Computed values

formula & symmetry & method & remark & enthalpy of formation [eV/atom] \\
\hline
ZrTiGe2O8 & Immm, No. 71 & r2SCAN & - & -2.60 \\
NbSe4 & P4/mcc, No. 124 & r2SCAN & doubtful: it includes the strain energy of another functional's geometry & -0.58 \\